- Sn₅GeSi₄C₂ (space group Cm), -1% biaxial strain parallel to (001): HSE06 average volume per atom 21 Å3/atom
- MoCoRh₅Al (space group Pmmm): PET-OMat-S (machine-learned potential) lowest zone-center optical phonon frequency (negative if imaginary) 117.8 1/cm
- Ca₆Mg₃Ag₂Au (space group Cmmm): r2SCAN formation enthalpy -0.3 eV/atom
- NbIrAgPt (space group Pmmm): r2SCAN density of states within about 0.2 eV of the Fermi energy 0.952 states/eV per atom, average Fermi velocity 3.177 10⁵ m/s, orientationally averaged unscreened plasma frequency 4.767 eV, direction-averaged ρλ 8.683 10⁻¹⁶ Ω m²
- VSnS₂Se₂ (space group P3̄m1): HSE06+D3(BJ) (remark: doubtful) calculated band-gap energy 0.4 eV
- K4Ca4Bi3As (space group I4mm): PBEsol frequency of the highest optical mode at Γ in the computed cell 227.5 1/cm, excess enthalpy over a mechanical mixture of P4/nmm KCaAs and P4/nmm KCaBi 6.209 meV/atom
- V₂FePd₅ (space group I4/mmm): HSEsol (remark: doubtful: the run may have ended in a false, metastable or unconverged electronic or spin state) average volume per atom 14 Å3/atom
- MgMn₆Se₅Te₂ (space group R3m), constrained to the MgZn₆Se₅Te₂ lattice: r2SCAN magnetic moment per atom 2.1 μB/atom